Calculated properties

| crystal | system | functional | remark | Bader charge on Hf in the ground state [e] | Bader charge of Hf with the core hole (hole charge included) [e] | range (max − min) of Hf 4f7/2 shifts over like atoms in the initial-state approximation [eV] |
|---|---|---|---|---|---|---|
| clean amorphous HfO2 surface | surface Hf atom (bonded to 7 O; 2.2 Å below the surface's top heavy atom; one of 2 alike) | r2SCAN on r2SCAN+rVV10 geometries | one small patch, and a learned potential made the glass | 2.64 | 2.75 | 0.27 |